Simulation summary

- Ca2Ni2Ga3 (C2/m), (100) surface, 4.5 Å film: GGA-PBEsol DOS near EF (about ±0.2 eV) 0.696 states/eV per atom
- PdNb2S4Se2 (C2/m), Ga substituting for Pd, 1 in 5: r²SCAN (remark: doubtful: it includes the strain energy of another functional's geometry) substitution energy E_sub 0.46 eV